Relaxed structures from a DFT study of Ca on Al's site next to a vacancy of N in AlN (P63mc)

They can include metastable forms, forms that only their symmetry keeps from distorting, and reference structures, such as a clean host or a free molecule. Many lattices were held, and may come from another functional. Learned potentials proposed many of the starting structures, and made any amorphous part.

A supercell with the defect (79 Al, 1 Ca and 79 N atoms, charge +2), relaxed in r2SCAN:
159
Lattice="-12.4285 0 0 6.2142 -5.3817 9.9579 -1.5536 13.4542 0" pbc="T T T"
Al -9.318 1.819 0.013
Al -6.214 1.791 0.038
Al -3.125 1.817 0.012
Al -10.873 4.489 0
Al -4.662 4.487 0.039
Al -1.551 4.491 0.012
Al -9.318 7.177 0.002
Al -6.23 7.181 0.013
Al -3.12 7.155 0.01
Al -7.772 9.864 0.001
Al -9.305 12.557 0.007
Al -6.24 12.558 0
Al -1.551 11.656 1.715
N -10.852 -0.881 1.866
N -7.771 -0.898 1.902
N -4.678 -0.887 1.878
N -1.575 -0.881 1.924
N -9.324 1.795 1.913
N -6.221 1.791 1.923
N -3.128 1.809 1.886
N 0.01 1.809 1.875
N -10.874 4.491 1.9
N -7.767 4.488 1.897
N -4.666 4.488 1.923
N -1.558 4.486 1.907
N -9.322 7.182 1.905
N -6.22 7.175 1.907
N -3.115 7.172 1.91
N -0.001 7.173 1.902
N -4.667 9.85 1.876
N -1.558 9.834 1.866
N -10.881 9.869 1.901
N -7.77 9.868 1.903
Al -10.885 0.914 2.464
Al -7.771 0.896 2.492
Al -4.662 0.897 2.5
Al -1.562 0.968 2.484
Al -9.318 3.602 2.479
Al -6.224 3.59 2.5
Al -3.114 3.595 2.506
Al 0.004 3.602 2.489
Al -10.864 6.279 2.482
Al -7.771 6.276 2.491
Al -4.679 6.277 2.497
Al -1.557 6.277 2.485
Al -9.318 8.967 2.491
Al -6.224 8.96 2.496
Al -3.128 8.966 2.464
Al 0.007 8.961 2.462
Al -4.719 11.634 2.481
Al -10.869 11.657 2.466
Al -7.765 11.659 2.489
N -3.234 -1.895 4.322
N -1.537 1.074 4.324
N -9.298 -1.803 4.375
N -6.212 -1.803 4.383
N -7.782 0.89 4.397
N -4.658 0.894 4.392
N 1.542 0.915 4.378
N -9.314 3.611 4.39
N -6.23 3.583 4.406
N -3.123 3.614 4.397
N 0.019 3.637 4.387
N -7.775 6.273 4.404
N -4.693 6.271 4.401
N -1.557 6.299 4.393
N 1.582 6.282 4.389
N -6.237 8.928 4.401
N 0.023 8.95 4.373
N -9.327 8.97 4.4
N -3.126 8.966 4.376
Ca -1.23 -1.071 4.76
Al -7.693 -0.897 4.979
Al -4.64 -0.907 4.975
Al -6.205 1.787 4.98
Al -3.098 1.804 4.978
Al -9.291 1.856 4.972
Al -0.023 1.861 4.986
Al -7.764 4.495 4.998
Al -4.674 4.473 4.983
Al -1.561 4.485 4.976
Al 1.564 4.498 4.98
Al -3.152 7.117 4.973
Al 0.039 7.11 4.97
Al -9.306 7.178 4.993
Al -6.239 7.159 5.003
Al -7.765 9.865 4.976
Al -4.719 9.855 4.984
Al 1.568 9.859 4.993
Al 1.979 -0.658 5.145
Al -1.546 9.377 5.141
N -6.219 -3.58 6.877
N -3.11 -3.589 6.878
N 0.002 -3.583 6.883
N 3.103 -3.583 6.881
N -7.782 -0.899 6.87
N -4.658 -0.899 6.877
N 1.549 -0.901 6.886
N -6.219 1.785 6.878
N -3.106 1.794 6.88
N -0.002 1.805 6.879
N 3.092 1.78 6.866
N -7.773 4.49 6.924
N -4.661 4.484 6.881
N -1.558 4.494 6.873
N 1.548 4.49 6.879
N -9.317 7.175 6.917
N -6.229 7.168 6.928
N -3.107 7.193 6.866
N -0.005 7.189 6.865
N -1.523 -0.912 7.018
Al -6.204 -1.784 7.467
Al -3.093 -1.779 7.474
Al -0.01 -1.788 7.547
Al 3.131 -1.811 7.512
Al -7.768 0.898 7.472
Al -4.651 0.893 7.464
Al -1.559 0.885 7.475
Al 1.526 0.934 7.507
Al -6.201 3.573 7.458
Al -3.104 3.58 7.466
Al -0.013 3.595 7.47
Al 3.088 3.579 7.459
Al -7.776 6.277 7.51
Al -4.653 6.268 7.461
Al -1.559 6.276 7.465
Al 1.543 6.274 7.464
Al -6.219 8.989 7.46
Al -3.15 8.971 7.507
Al 0.03 8.963 7.506
Al 3.114 8.983 7.465
N -4.656 -4.455 9.355
N -1.553 -4.48 9.385
N 1.548 -4.482 9.374
N 4.648 -4.454 9.362
N -6.221 -1.779 9.362
N -3.115 -1.794 9.385
N 0.023 -1.81 9.413
N 3.103 -1.779 9.38
N -4.656 0.896 9.367
N -1.553 0.913 9.384
N 1.541 0.89 9.383
N 4.654 0.9 9.37
N -6.196 3.57 9.358
N -3.106 3.59 9.368
N -0.009 3.588 9.364
N 3.082 3.562 9.352
N -4.637 6.274 9.357
N -1.559 6.278 9.358
N 1.527 6.276 9.36
N -7.779 6.282 9.549
Al -6.213 -3.562 9.947
Al -1.556 -0.887 9.943
Al 4.655 4.372 9.888
Al 1.534 4.473 9.948
Al -6.125 7.234 9.889
Al 3.004 7.238 9.926
Al -6.203 1.772 9.954
Al -4.649 4.477 9.951
